{"formula": "MgCp2 adsorbed on bare cubic TaN(100), distorted", "case": "undissociated, 0.65 molecules/nm²", "xc": "vdW-DF2", "remark": "partly dissociated, with a bond stretched by over 18%; the thin slab distorts; the surface is metastable, as it has a lower form", "length of the shortest adsorbate-to-surface C-Ta bond [Å]": 2.31}